Calculated properties

Formula; Theory; Remark; Standard deviation σ over sites neighbouring voids of the smallest energy barrier for N2 to reach another site in one jump in the 0 charge state [eV]
interstitial N2 in low-density a-InGaZnO4 (5.24 g/cm³); HISS; "a learned potential made the glass; not checked against measurements; a lower hop is often missed; one hop doesn't show how mobile it is; the sites that gave a value needn't be typical"; 1.48